Crystal, Symmetry, Case, Functional, Remark, Result
Zn2SnO4 (P4122) with 3.12% of the Zn atoms replaced by Mo (7.7×10²⁰ cm⁻³), -, "dopants: neutral and periodic, site neighbors: 6 O, lattice: undoped r2SCAN, SOC: off", LAK on r²SCAN geometries, not checked against measurements, Fermi level relative to the conduction band minimum in the rigid-band model of the undoped host with the same number of electrons 0.945 eV; rigid-band density of states at the Fermi level of the undoped host at the same electron concentration 1.5e+21 per eV per cm³
HF-induced splitting of Ge(SiH3)(OH)2-SiH3 (SiGe model cluster) at its Ge–Si bond under aqueous conditions, -, "6 extra explicit H2O, [etchant] = 1 M, associative pathway", ωB97M-V/C-PCM//B3LYP-D4, this method missed its lab check; ωB97M-V's barriers for Ge and SiGe are far above those from measured etch rates, activation free energy at 25 °C (largest rise from the reactants or any earlier minimum) 148.9 kJ mol⁻¹; log10 of the per-bond transition state theory rate in s⁻¹ at 25 °C in 1 M etchant -13.3
amorphous 1:2:1 indium-gallium-zinc oxide, -, "O atom (bonded to 2 Ga and 1 Zn; 3.48 Å from the defect) at interstitial H (charge -1; as a hydroxyl; nearest metals In at 2.7 Å, In at 2.9 Å, Ga at 3.1 Å, Ga at 3.2 Å and In at 3.2 Å)", r²SCAN, "such values missed their lab check; a learned potential made the glass; metals trap two of the electrons, and in HSE06 such forms are almost never as stable as charge +1; includes a lasting rearrangement of the glass", ¹⁷O quadrupole coupling constant (C_Q) 5.52 MHz; quadrupole asymmetry parameter η 0.62
indium monophosphide, F-43m, "Si_P at the In core of the 30° Shockley partial dislocation, Burgers vector 1/6⟨112⟩, line along ⟨110⟩, glide plane (111), core structure: glide set, with its core atoms paired along the line, one defect per 16.7 Å of line", r²SCAN, not checked against measurements, "0/-1 charge-state transition energy in the bulk crystal, away from the dislocation, referenced to the bulk valence band edge 0.08 eV"
beta-gallium sesquioxide, -, "substitutional rhenium impurity at the gallium site (Re_Ga), charge +1, spin 3/2, on the Ga site with 6 O at a mean 2.00 Å, about Cs symmetry, nucleus: Ga with 4 O at 1.83 to 1.86 Å, 3.39 Å from the atom with the most spin, mean of 2 alike", PBEsol on HSE06 geometries, the isotropic part lacks core polarization, A_iso(⁶⁹Ga) 29.4 MHz; dipolar hyperfine coupling T(⁶⁹Ga) (A∥ = A_iso + 2T) 1.39 MHz
"thermal ALD of ZrAl3 on Al-terminated D023-ZrAl3(110) from ZrCpCl3, then AlI3, then H2", -, "doses: 10 Pa for 2 s then 100 Pa for 10 s then 100 Pa for 10 s, with 5 s purges", a mean-field microkinetic model on optB88-vdW//rev-vdW-DF2 (worse than guessing on published processes), "this model missed its lab check; the model has no sink for the precursor's carbon, so any that stays limits growth; saturation is unsure, as dense layers rebuild the surface; etching, with solid ZrC favoured; that may be false, as this functional puts deposition too far uphill", "net GPC (Al, 300 °C) -5.9 atoms/nm²; net GPC (Zr, 300 °C) -2.0 atoms/nm²"
Sb5/4H-SiC(0001):H (one H on each top-layer Si), -, "adsorption only, no surface reaction", rev-vdW-DF2, the same calculation in r2SCAN+rVV10 missed its lab check, E(heaped or upright) − E(flat-lying) -0.86 eV
Ni2Al3, P-3m1, "substitutional sodium impurity at the aluminum site (Na_Al), lowest-energy inequivalent site, rich limits bounded by the elemental phases or spontaneous vacancy formation, competing compounds not considered", PBEsol on r²SCAN geometries, not checked against measurements, "Na impurity formation energy in the Ni-rich limit, referenced to bulk Na 2.03 eV; Na impurity formation energy in the Al-rich limit, referenced to bulk Na 3.07 eV"
a-GaZnO (Ga:Zn = 1:1), -, "Ga atom (bonded to 4 O; 3.56 Å from the defect) at an O vacancy (charge +2; the missing O was bonded to 2 Ga and 1 Zn; nearest metals Zn at 2.5 Å, Ga at 2.9 Å, Ga at 2.9 Å, Zn at 2.9 Å and Ga at 3.1 Å)", r²SCAN, "not checked against measurements; a learned potential made the glass; includes a lasting rearrangement of the glass; without the cell's charged background, about 0.2 eV higher per unit of positive charge; with the core hole its sign may differ", "initial-state Ga 1s core-level binding energy shift relative to the Ga average in the defect-free film 0.69 eV; Ga 1s binding energy shift without final-state effects, relative to the same atom in the absence of the defect 0.00 eV"
the product complex of the gas-phase protolysis Co(CH2CHCH2)(CO)3 + HI → CoI(CO)3 + CH3CHCH2, -, singlet, PW6B95-D3(BJ)//ωB97X-D3(BJ), not checked against measurements, ΔH_298 with respect to the isolated reactants -100.7 kJ mol⁻¹
the aqueous half-reaction [Cu(C7H4O3)(H2O)4] + e⁻ ⇌ [Cu(C7H5O3)(OH)]⁻ + 3 H2O, -, "ligand, in any protonation state: salicylate", r²SCAN-D4/SMD//B3LYP-D4 with 12 explicit outer waters, the method's mean absolute error on like measurements is 0.30 V, standard reduction potential on the SHE scale -0.40 V
"Si2H6* + F* → SiH3SiH2* + HF* on the Si-terminated (021) surface of ZrSi2, indexed with axes c < a < b", -, -, optB88-vdW//rev-vdW-DF2, not checked against measurements; a pose with a barely broken bond is lower, reaction energy with each species adsorbed separately 0.33 eV